crystal & case & method & remark & ¹⁷O NMR quadrupolar coupling parameter C_Q [MHz] \\
\hline
low-density non-crystalline InGaZnO4 (mass density 5.24 g/cm³) & O atom (bonded to 2 In and 1 Ga; to 3 In without the defect; 3.65 Å from the defect) at interstitial H (charge -1; as a hydroxyl; nearest metals Zn at 2.5 Å, In at 2.5 Å, In at 2.6 Å, Zn at 2.6 Å and In at 3.6 Å) & LAK on r2SCAN geometries & such values missed their lab check; a learned potential made the glass; metals trap two of the electrons, and in HSE06 such forms are almost never as stable as charge +1; includes a lasting rearrangement of the glass; the sign means little, as η is near 1 & 3.94 \\